Calculated properties

| Crystal | Space group | Functional | Result |
|---|---|---|---|
| Ti3Co4In | R-3m | DFT (r2SCAN) | mean atomic volume 13.6 Å^3/atom |
| LiYAuAl | F-43m | hybrid DFT (HSE06) | theoretical minimum direct band gap 1.41 eV; theoretical band gap with SOC 0.45 eV; theoretical lowest direct bandgap including spin-orbit interaction 1.36 eV |
| Ag3F6I2Pu | C2/m | DFT (r2SCAN) | DOS at EF with SOC 0.44 per eV per atom |
| Ag4F7Rh | F-43m | DFT (r2SCAN) | K/G 17.7; longitudinal wave speed cL 3.77 km s⁻¹; S-wave velocity VS 0.86 km s⁻¹; vm 0.99 km s⁻¹; Debye temp. 111 K; κ_min 0.44 W/m-K |